Calculated properties

iridium disulphide (IrS<sub>2</sub>) [Pnma]
functional: r²SCAN+rVV10
E<sub>coh</sub>: 5.11 eV atom⁻¹
measured: cohesive energy = 4.77 eV per atom

Fe2P [P-62m]
functional: r²SCAN+rVV10
E<sub>coh</sub>: 4.80 eV atom⁻¹

tetragonal lead tetroxide
functional: r²SCAN+rVV10
E<sub>coh</sub>: 4.16 eV atom⁻¹
measured: cohesive energy = 3.3927 eV per atom (tetragonal, 0 K)

HgCdSBr [Cmmm]
functional: r²SCAN+rVV10
E<sub>coh</sub>: 2.00 eV atom⁻¹

Cs<sub>2</sub>CdSn<sub>3</sub>Se<sub>8</sub> (cesium cadmium tin selenide) [P2<sub>1</sub>2<sub>1</sub>2<sub>1</sub>]
functional: r²SCAN+rVV10
E<sub>coh</sub>: 3.28 eV atom⁻¹

rutile osmium(IV) oxide, on the r2SCAN structure
functional: RPA
E<sub>coh</sub>: 5.47 eV atom⁻¹
measured: cohesive energy = 5.47 eV per atom (heats of formation)

indium sesquitelluride (In<sub>2</sub>Te<sub>3</sub>) [Imm2]
functional: r²SCAN+rVV10
E<sub>coh</sub>: 2.97 eV atom⁻¹
measured: In2Te3 (F-43m): cohesive energy = 2.72 eV per atom (heats of formation)

antimony sulfide bromide (SbSBr) [Pnma]
functional: r²SCAN+rVV10
E<sub>coh</sub>: 2.97 eV atom⁻¹

Ru2Ge3 [P-4c2]
functional: r2SCAN
E<sub>coh</sub>: 5.17 eV atom⁻¹

zinc-blende CdSe [F-43m]
functional: r²SCAN+rVV10
E<sub>coh</sub>: 2.74 eV atom⁻¹
measured: CdSe (P63mc): cohesive energy = 2.46 eV per atom (Born-Haber cycle)

Sc-Ag compound ScAg<sub>2</sub> [I4/mmm]
functional: r2SCAN
E<sub>coh</sub>: 3.54 eV atom⁻¹

B1 lithium chloride
functional: r2SCAN
E<sub>coh</sub>: 3.51 eV atom⁻¹
measured: cohesive energy = 165.2 kcal/mol

zinc aluminate spinel [Fd-3m]
functional: r²SCAN+rVV10
E<sub>coh</sub>: 5.89 eV atom⁻¹

jalpaite Ag<sub>3</sub>CuS<sub>2</sub>
functional: r²SCAN+rVV10
E<sub>coh</sub>: 3.42 eV atom⁻¹

gamma-CuI [F-43m]
functional: r²SCAN+rVV10
E<sub>coh</sub>: 2.96 eV atom⁻¹
measured: cohesive energy = 2.66 eV per atom (heats of formation)

mullite-type Bi<sub>2</sub>Fe<sub>4</sub>O<sub>9</sub>
functional: r²SCAN+rVV10
E<sub>coh</sub>: 4.95 eV atom⁻¹